A sheet of HgPtCl6 in C2/m (3 layers) was studied in SCAN+rVV10, where its E_vac − E_CBM equals 5.4 eV.

The (110) surface of ZrMoO4 in I41/amd (5.3 Å film) was studied in TM, where its E_vac − E_CBM equals 3.1 eV.

Within LDA, an ultrathin sheet of HfSnS4 in Pmc21 (3 layers) is found to have an E_vac − E_CBM of 6.5 eV.

Within HSE06, a (100) film of YInGaN3 (about 11 Å thick (on the ordered crystal's own axes), with P for the outermost N) is found to have an E_vac − E_CBM of 5.3 eV.

Within LDA, a (100)-oriented surface of cadmium oxide in I4/mcm (7.6 Å film) is found to have an E_vac − E_CBM of 5.3 eV.

Within r2SCAN, a (11-20)-oriented surface of Rb2NaRhBr6 in P-3m1 (11.0 Å film) is found to have an E_vac − E_CBM of 4.5 eV.

Within r2SCAN+SOC, an ultrathin sheet of TiS2I2 in C2/m (1 layer) is found to have an E_vac − E_CBM of 5.0 eV.

Within HSE03, a (010)-oriented surface of Ge9C in Cm (7.7 Å film) is found to have an E_vac − E_CBM of 4.5 eV.

Within HSE06, a (11-20)-oriented film of ZnSnSbBi (about 9 Å thick (on the ordered crystal's own axes), with P for the outermost Bi) is found to have an E_vac − E_CBM of 4.3 eV.

An ultrathin sheet of Hf2PtSe4Te2 in Cm (1 layer) was studied in LDA (remark: doubtful), where its E_vac − E_CBM equals 4.8 eV.

Within PBEsol+D3(BJ), a (100)-oriented surface of potassium borohydride in P42/nmc (9.3 Å film) is found to have an E_vac − E_CBM of 0.6 eV.

A (110)-oriented surface of beryllium hydride in I-42d (8.3 Å film) was studied in LDA, where its E_vac − E_CBM equals 2.4 eV.

An ultrathin sheet of PbCdBr2I2 in C2/m (4 layers) was studied in LDA, where its E_vac − E_CBM equals 4.3 eV.

Within HSE06, a (010)-oriented surface of MgCd4Se5 in Cm (8.6 Å film) is found to have an E_vac − E_CBM of 3.9 eV.

A (010)-oriented surface of InGa4Sb5 in Imm2 (10.9 Å film) was studied in BEEF-vdW, where its E_vac − E_CBM equals 4.2 eV.

Within HISS+SOC, a (11-20)-oriented surface of MgCdSTe in R3m (4.3 Å film) is found to have an E_vac − E_CBM of 3.0 eV.